DFT results

The $\mathrm{H_{i}}$–$\mathrm{F_{i}}$ pair in α-quartz SiO$_2$ (P3$_2$21, no. 154) (charge -1, spin 1/2, about C1 symmetry) was studied in PBEsol on HSE06 geometries (remark: this charge is never the stable one), where its total spin population on the F atoms equals 0.01 electrons, its total spin population on the H atoms equals 0.77 electrons, its total spin population on the O atoms equals 0.21 electrons and its total spin population on the Si atoms equals 0.01 electrons.